DFT results

Calculations on tetragonal MgZnS2 (space group P-4m2) with HSE06 (remark: doubtful: it includes the strain energy of another functional's geometry) yield an E_mix (ref. ZnS and MgS, both F-43m) of 9.911 meV per atom.